Computed values

formula & symmetry & system & functional & substitution energy [eV] \\
\hline
ZnMoO4 & P2/c & Fe substituting for Zn, 1 in 4 & r²SCAN & 0.46 \\